First-principles data

CsRbSe (No. 62) was studied in r2SCAN+rVV10, where its average partial charge on cesium by Bader partitioning equals 0.74 e, its average partial charge on rubidium by Bader partitioning equals 0.75 e and its average partial charge on selenium by Bader partitioning equals -1.49 e.
Within r2SCAN, AcScWO6 (P-31c) is found to have an average partial charge on scandium by Bader partitioning of 2.10 e, an average partial charge on actinium by Bader partitioning of 2.43 e, an average partial charge on tungsten by Bader partitioning of 3.15 e and an average partial charge on oxygen by Bader partitioning of -1.28 e.
Rh3Pt5 (No. 65) was studied in r2SCAN, where its average partial charge on rhodium by Bader partitioning equals 0.23 e and its average partial charge on platinum by Bader partitioning equals -0.14 e.
TiRhPd (No. 194) was studied in r2SCAN, where its average partial charge on titanium by Bader partitioning equals 1.53 e, its average partial charge on rhodium by Bader partitioning equals -0.93 e and its average partial charge on palladium by Bader partitioning equals -0.60 e.
Cs2Ce2SnS6 (No. 12) was studied in r2SCAN+rVV10, where its average partial charge on cesium by Bader partitioning equals 0.82 e, its average partial charge on cerium by Bader partitioning equals 1.96 e, its average partial charge on tin by Bader partitioning equals 1.13 e and its average partial charge on sulfur by Bader partitioning equals -1.11 e.
BSCCO-2212 (Bi2212) (No. 37) was studied in r2SCAN+U+rVV10, where its average partial charge on strontium by Bader partitioning equals 1.60 e, its average partial charge on calcium by Bader partitioning equals 1.57 e, its average partial charge on bismuth by Bader partitioning equals 1.69 e, its average partial charge on copper by Bader partitioning equals 1.06 e and its average partial charge on oxygen by Bader partitioning equals -1.28 e.
Mg3Zn2As4 (C2/m) was studied in r2SCAN, where its average partial charge on magnesium by Bader partitioning equals 1.63 e, its average partial charge on zinc by Bader partitioning equals 0.51 e and its average partial charge on arsenic by Bader partitioning equals -1.48 e.
Ta2Se (No. 129) was studied in r2SCAN+rVV10, where its average partial charge on tantalum by Bader partitioning equals 0.49 e and its average partial charge on selenium by Bader partitioning equals -0.98 e.